First-principles data

formula & space group & system & theory & remark & result & experimental value \\
\hline
In$_{4}$Sn$_{3}$O$_{12}$ & P$\bar{1}$, #2 & - & HSE06 & - & total magnetic moment per atom 0.0 μB per atom & - \\
titania (TiO$_{2}$) & C2/m, #12 & start: r²SCAN & G₀W₀@r2SCAN & - & lowest direct r2SCAN+G0W0 bandgap 4.02 eV; energy difference between the lowest direct and fundamental quasiparticle gaps (G₀W₀, r²SCAN starting point) 0.05 eV & TiO2 (anatase, I41/amd): smallest direct gap = 3.5 eV \\
Be$_{3}$Ga$_{2}$Si$_{6}$O$_{18}$ & P6/mcc, #192 & - & PBEsol & - & bulk elastic modulus 173 GPa & - \\
Ti$_{19}$Ge$_{4}$N$_{16}$ & R$\bar{3}$m, #166 & - & PBEsol & - & shear modulus 143 GPa; Young's modulus 357 GPa & - \\
Nb$_{5}$Tl$_{2}$Te$_{2}$ & P4/mmm, #123 & - & r2SCAN+rVV10 & - & D$_{calc}$ 9.19 g/cm^3; E$_{coh}$ 5.03 eV per atom; N(E$_{F}$) 0.889 per eV per atom & - \\
RuVO$_{2}$F$_{6}$ & P1, #1 & - & HSE06 & - & theoretical lowest direct bandgap 2.48 eV; theoretical energy gap including spin-orbit interaction 2.38 eV & - \\
La$_{6}$Zr$_{3}$N$_{10}$ & C2/m, #12 & - & r²SCAN & - & D$_{calc}$ 6.47 g/cm^3; formation energy with respect to competing phases 64 meV per atom; E$_{coh}$ 6.25 eV per atom & - \\
Ba$_{8}$Pd$_{2}$Au$_{3}$ & C2/m, #12 & - & r2SCAN+rVV10 & the magnetic order is undecided & maximum local magnetic moment 0.02 μ_B; saturation magnetic polarisation J$_{s}$ 0.02 T; magnitude of the spin polarisation of the Fermi-level density of states 17 % & - \\
Sr7BeTa32O88 & P3 & - & r²SCAN & - & volume per atom 13 Å^3/atom & - \\
Be$_{2}$ReO(OH)N$_{2}$ (0 1 0) surface & Pmn2$_{1}$, #31 & - & r2SCAN+rVV10 & - & surface energy σ 0.8 J/m^2 & - \\
ZnBe2SeS2 & Cmc21 & (110) surface & r2SCAN+rVV10 & - & surface energy σ 0.7 J/m^2 & - \\
PbCd14Te16 & P-42m & (111) surface & r2SCAN+rVV10 & may be polar & surface energy σ 0.4 J/m^2 & - \\
Cd$_{4}$ZnO$_{5}$ & R3m, #160 & substitutional Na on the Cd site & the study of a defect (r2SCAN, against HSE06's band edges) & - & defect formation enthalpy at mid-gap E$_{F}$ under the growth conditions most favourable to the defect 1.20 eV & - \\
Na2Cu(SO4)2 & C2/m & (001) surface & r2SCAN+U+rVV10 & - & E$_{vac}$ − E$_{VBM}$ 7.5 eV & - \\
ZrMoN$_{2}$ & Pnma, #62 & - & HSE06 & - & theoretical band-gap energy 0.0 eV & - \\
Tl$_{2}$CuVSe$_{4}$ & C2/c, #15 & - & r2SCAN+rVV10 & - & total magnetic moment per atom 0.0 μB per atom & - \\